{"compound": "ZnCu₂GeS₄", "space_group": "Aem2", "method": "DFT-PBEsol", "formation energy from the elements [eV atom⁻¹]": -0.5}